Computed values

B1 HgTe (NaCl-type starting structure) was studied in optB88-vdW (remark: doubtful: it includes the strain energy of another functional's geometry), where its energy relative to the P3121 phase equals -5.97 meV per atom.

Within RPBE, CdTiO2Se in P4/mmm, #123 is found to have a cell volume per atom of 16.6 Å³/atom.